First-principles data

According to HSE06, the Ca_Ga–Ti_Ga complex in beta-Ga₂O₃ (charge +1, spin 1/2, on the Ga site with 6 O at a mean 2.00 Å and the Ga site with 6 O at a mean 2.00 Å, about C1 symmetry, nucleus: O with 2 Ga at 1.91 to 2.07 Å and 1 Ca at 2.30 Å, with the most spin) has a p contribution to the site's PAW-sphere spin magnetisation of 0.676 electrons.
At the PBEsol (partly with r2SCAN force constants) + T-matrix level, an O_C center in cubic diamond (C) (charge state +2) (remark: not checked against measurements; from a small supercell, whose images affect the defect strongly) shows a frequency of the lowest phonon-scattering resonance, sharp or broad, determined from scattering phase shifts of 8.2 THz.